tetragonal ordered SrPt2Sb0.5As1.5 (space group P-4m2) | DFT (r2SCAN) | ε2 at 3 eV excluding the intraband (Drude) term: 8.9 | ε2 at 5 eV excluding the intraband (Drude) term: 7.8
tetragonal MgNi8 (space group I4/mmm) | DFT (r2SCAN) | ε2 at 3 eV excluding the intraband (Drude) term: 10 | ε2 at 5 eV excluding the intraband (Drude) term: 6.4